crystal	symmetry	case	functional	remark	mean electron mass [m_e]	lab value
Mo₂S₃Se	-	freestanding sheet, uniaxial Δa/a_0 = +1.6%, with a the shortest lattice vector	DFT-PBEsol	-	0.47	-
LaY2LuO6	Pm	+4.5% shear strain between [001] and [010]	DFT-PBEsol	-	1.13	-
AlN₃ScY	Imm2, no. 44	[001] axis strained uniaxially by +1.2%	DFT-r2SCAN	-	0.33	-
InN₈ScY₆	C2/m, no. 12	-	DFT-PBEsol	-	0.26	-
AlInO₆Zn₃	R3m, no. 160	-2% (0001) biaxial strain	DFT-PBEsol	-	0.24	-
MoO₆W	Amm2, no. 38	at 3 GPa	GLLB-SC	doubtful	0.56	-
perovskite KO₃Ta	-	-	DFT-PBE	-	0.40	electron mass 0.8 m_e (perovskite, density-of-states, Seebeck coefficient)
half-Heusler CoSbTi	F4̄3m, no. 216	at 2 GPa	rev-vdW-DF2	-	2.20	-
RbNa5S6	Amm2	+1.5% biaxial strain in the (010) plane	DFT-PBEsol	-	0.36	-
AlBiO₃	R3m, no. 160	-	DFT-PBEsol	-	0.30	-
Ga8Te2Se5S	Pm	-	PBE+D3(BJ)	-	0.12	-
GeO₇Sc₂Si	Cm, no. 8	-	DFT-r2SCAN	-	2.30	-